Crystal & Space group & System & Theory & Computed largest gap near E$_{F}$ [eV] & Computed E$_{gap}$ (HOMO-LUMO) [eV] \\
\hline
Zn$_{6}$Mg$_{2}$S$_{5}$Se$_{3}$ & P3m1, #156 & Hg$_\text{Zn}$ (site 3 of 6), 1 out of 18 & PBEsol+U & 1.544 & 1.544 \\
Al$_{2}$TiCl$_{8}$ & C2/c, #15 & - & rVV10 & 3.135 & 0.433 \\